DFT results

compound, space group, method, minimum first-shell distance around Al [Å], maximum first-shell Al–neighbour separation r_max [Å]
intermetallic BaZrAl8, C2/m, r2SCAN, 2.577, 3.312
Sc3AlN4, P21/m, r2SCAN, 2.099, 2.192